DFT results

Task: estimate the ωB97M-V//r2SCAN+rVV10 result for the reaction ZrI* + F* + HI(g) → ZrI2* + HF(g) at a top Zr atom (originally bonded to 6 F) on ZrF₄ (amorphous) (cell area 1.39 nm²) (remark: not checked against measurements; one site of one small amorphous model).
Answer: reaction energy ΔE for taking up the ligand 0.74 eV

Q: What does r2SCAN+rVV10 give for the reaction Ga(NH2)2* + F* + NH3(g) → Ga(NH2)3* + HF(g) at a top Ga atom (originally bonded to 5 F) on fivefold site of GaF₃(011̄2) (cell area 2.01 nm²) (remark: not checked against measurements; a state may be metastable)?
A: The reaction energy ΔE for taking up the ligand is 0.25 eV.

Q: What does HSE06-D3(BJ)//r2SCAN+rVV10 give for the reaction Hf(C2H5)3* + F* + C2H6(g) → Hf(C2H5)4* + HF(g) at a top Hf atom (originally bonded to 6 F) on amorphous HfF4 (1.39 nm² cell) (remark: not checked against measurements; one site of one small amorphous model)?
A: The reaction energy ΔE for taking up the ligand is 3.51 eV.

Q: What does ωB97M-V//r2SCAN+rVV10 give for the reaction Hf(NH2)* + Cl* + NH3(g) → Hf(NH2)2* + HCl(g) at a top Hf atom (originally bonded to 4 O and 3 Cl) on chlorinated monoclinic HfO₂(1̄11) surface at a Cl coverage of 9.2 nm⁻² (cell area 1.31 nm²) (remark: not checked against measurements; a state may be metastable; includes the strain of a crowded layer; may include a rearrangement of the surface)?
A: The reaction energy ΔE for taking up the ligand is 0.12 eV.